First-principles data

| crystal | space group | case | theory | calculated E_g [eV] |
|---|---|---|---|---|
| Y4MgO4Se3 | R-3m | - | HSE06 | 3.2 |
| La2AcAu3Sb4 | I-42d | - | HSE06 | 0.9 |
| Ga2Al4O9 | P-3c1 | start: r²SCAN | GW (G₀W₀@r2SCAN) | 7.8 |
| Tl2Cu2TiS4 | P4_2/mcm | - | HSE06 | 1.8 |
| IrTa3S6 | P6_322 | - | r2SCAN | 0.0 |
| Hf2TeBr6 | P-1 | - | HSE06 | 2.5 |
| LiVF4 | I41md | - | r2SCAN+rVV10 | 0.7 |
| ZrH3(BH4) | P-43m | - | r2SCAN+D4 | 1.7 |